Calculated properties

At the vdW-DF3-opt2 level, a sheet of TaMo2S6 (Cm) (1 layer) shows an electronic density of states near the Fermi level (within about 0.2 eV) of 0.321 states/eV per atom. According to PBEsol, GaRh2V(110) surface (P4/mmm, No. 123) (film 3.9 angstroms in thickness) has an electronic density of states near the Fermi level (within about 0.2 eV) of 1.142 states/eV per atom. At the r²SCAN level, Fe2PtPdNi2 (P4/mmm) shows an electronic density of states near the Fermi level (within about 0.2 eV) of 0.927 states/eV per atom, a spin polarization near EF of -65.32 % and a max. atomic spin moment ms of 3.179 μB. At the HSE06 level, Cu2NiLa(001) surface (P-1, No. 2) (film 12.0 angstroms in thickness) shows an electronic density of states near the Fermi level (within about 0.2 eV) of 0.470 states/eV per atom. At the PBEsol level, PtBa2As2(010) surface (C2/m, No. 12) (film 6.4 angstroms in thickness) shows an electronic density of states near the Fermi level (within about 0.2 eV) of 0.427 states/eV per atom. According to SOGGA, Ga2Ni3Ba(001) surface (P-1, No. 2) (film 13.9 angstroms in thickness) has an electronic density of states near the Fermi level (within about 0.2 eV) of 0.761 states/eV per atom. At the rev-vdW-DF2 level, the (010) surface of VCr5 (Cmmm) (6.0 Å film) shows an electronic density of states near the Fermi level (within about 0.2 eV) of 1.288 states/eV per atom. At the PBEsol level, WV(100) surface (P4/nmm, No. 129) (film 9.2 angstroms in thickness) shows an electronic density of states near the Fermi level (within about 0.2 eV) of 1.087 states/eV per atom. At the HSEsol level, AuLa4Br5(010) surface (C2/m, No. 12) (film 8.1 angstroms in thickness) shows an electronic density of states near the Fermi level (within about 0.2 eV) of 0.450 states/eV per atom. According to r²SCAN, FeScC2(100) surface (P4/nmm, No. 129) (film 8.3 angstroms in thickness) has an electronic density of states near the Fermi level (within about 0.2 eV) of 0.281 states/eV per atom, a spin polarization near EF of 24.53 % and a max. atomic spin moment ms of 2.850 μB. At the PBEsol level, Pt4Rh(110) surface (I4/m, No. 87) (film 4.4 angstroms in thickness) shows an electronic density of states near the Fermi level (within about 0.2 eV) of 2.142 states/eV per atom. At the HSE06 level, CoRh(110) surface (I41/amd, No. 141) (film 6.4 angstroms in thickness) shows an electronic density of states near the Fermi level (within about 0.2 eV) of 0.369 states/eV per atom, a spin polarization near EF of -6.23 % and a max. atomic spin moment ms of 2.486 μB. According to PBEsol, AuNb4(100) surface (C2/m, No. 12) (film 13.4 angstroms in thickness) has an electronic density of states near the Fermi level (within about 0.2 eV) of 1.178 states/eV per atom. At the PBEsol level, WMg3N3(001) surface (Cmcm, No. 63) (film 8.9 angstroms in thickness) shows an electronic density of states near the Fermi level (within about 0.2 eV) of 0.267 states/eV per atom. At the PBEsol+SOC level, Ni2RhFe(100) surface (I4/mmm, No. 139) (film 3.6 angstroms in thickness) shows an electronic density of states near the Fermi level (within about 0.2 eV) of 1.329 states/eV per atom, a max. atomic spin moment ms of 3.065 μB and a maximum on-site orbital magnetic moment (absolute value) of 0.068 μB. At the r²SCAN level, Pd3HfSc2Ge3(110) surface (Amm2, No. 38) (film 5.5 angstroms in thickness) shows an electronic density of states near the Fermi level (within about 0.2 eV) of 0.637 states/eV per atom. At the HSE06 level, the (010) surface of Pd3Au2Al (Cmmm) (6.2 Å film) shows an electronic density of states near the Fermi level (within about 0.2 eV) of 0.229 states/eV per atom. At the r²SCAN level, Ni3PtFe3Mn(110) surface (P4mm, No. 99) (film 5.5 angstroms in thickness) shows an electronic density of states near the Fermi level (within about 0.2 eV) of 0.772 states/eV per atom, a spin polarization near EF of -47.80 % and a max. atomic spin moment ms of 4.146 μB. According to r²SCAN, Rh5Nb(100) surface (Cmmm, No. 65) (film 7.7 angstroms in thickness) has an electronic density of states near the Fermi level (within about 0.2 eV) of 1.271 states/eV per atom. At the PBEsol level, Cu2SrBaSi2 (P-3m1, No. 164) shows an electronic density of states near the Fermi level (within about 0.2 eV) of 0.681 states/eV per atom, a GH of 26.62 GPa, an E_Hill of 69.48 GPa, a C11 of 101.1 GPa, a C12 of 58.30 GPa and a C13 of 33.05 GPa. At the LDA level, Al2Ir3Mo(101) surface (P4/mmm, No. 123) (film 13.8 angstroms in thickness) shows an electronic density of states near the Fermi level (within about 0.2 eV) of 0.407 states/eV per atom. According to HSE06, Pt6Y2P(0001) surface (R-3m, No. 166) (film 22.7 angstroms in thickness) has an electronic density of states near the Fermi level (within about 0.2 eV) of 0.235 states/eV per atom. According to HISS, RhGdSi(110) surface (Pnma, No. 62) (film 7.3 angstroms in thickness) has an electronic density of states near the Fermi level (within about 0.2 eV) of 0.372 states/eV per atom, a spin polarization near EF of 11.69 % and a max. atomic spin moment ms of 7.291 μB. According to optPBE-vdW, Pd5Pt(100) surface (C2/m, No. 12) (film 4.5 angstroms in thickness) has an electronic density of states near the Fermi level (within about 0.2 eV) of 2.287 states/eV per atom. According to r²SCAN, a film, in (100) orientation, of IrHf2Si2 (roughly 8 angstroms thick, using the ordered phase's crystallographic axes, outermost iridium atoms replaced by ruthenium) has an electronic density of states near the Fermi level (within about 0.2 eV) of 0.548 states/eV per atom. According to LDA, Ir2V(001) surface (I41/amd, No. 141) (film 11.5 angstroms in thickness) has an electronic density of states near the Fermi level (within about 0.2 eV) of 1.109 states/eV per atom and a max. atomic spin moment ms of 0.001 μB. At the HSE06 level, AuNi(101) surface (P4/nmm, No. 129) (film 10.4 angstroms in thickness) (remark: doubtful: the cells may be in different spin or electronic states, so their differences needn't come from the stated change) shows an electronic density of states near the Fermi level (within about 0.2 eV) of 0.247 states/eV per atom, a spin polarization near EF of -5.78 % and a max. atomic spin moment ms of 1.042 μB. According to r²SCAN+SOC, Ag5Zr(100) surface (C2/m, No. 12) (film 13.1 angstroms in thickness) has an electronic density of states near the Fermi level (within about 0.2 eV) of 0.527 states/eV per atom. According to HISS, InPdBa(001) surface (C2/m, No. 12) (film 5.7 angstroms in thickness) (remark: doubtful) has an electronic density of states near the Fermi level (within about 0.2 eV) of 0.578 states/eV per atom. At the optPBE-vdW level, ruthenium monoboride(110) surface (I41md, No. 109) (film 6.0 angstroms in thickness) shows an electronic density of states near the Fermi level (within about 0.2 eV) of 0.769 states/eV per atom. At the HISS level, the (110) surface of RuNiCuAl2 (I4mm) (4.2 Å film) shows an electronic density of states near the Fermi level (within about 0.2 eV) of 0.351 states/eV per atom. According to HSE06, InAu2Zr3(110) surface (P4/mmm, No. 123) (film 8.7 angstroms in thickness) has an electronic density of states near the Fermi level (within about 0.2 eV) of 0.798 states/eV per atom.